additional Al atom in porous low-k organosilicate (SiCOH) containing two CH3 groups for every three Si, charge state +1, averaged over cells
functional: DD-PBE0 on r2SCAN geometries
remark: not checked against measurements; the glass is a bond-switching model; an electronic state is unsure
activation barrier for moving 10 Å from the ground-state site: 4.15 eV